1. bare Si0.5Ge0.5(100), with buckled dimers (p(2×2)), one impact of a neutral 50 eV Ar atom, incident along the normal, on a line that passes 0.68 Å from Ge 4.4 Å below the top and 1.25 Å from Si 5.8 Å below the top, slab at 0 K: r²SCAN molecular dynamics (remark: one trajectory, not a mean) closest approach of the projectile to any Ge atom 1.36 Å, closest approach of the projectile to any Si atom 2.02 Å, greatest recoil energy of any of the slab's Si atoms 6.64 eV, greatest recoil energy of any of the slab's Ge atoms 30.04 eV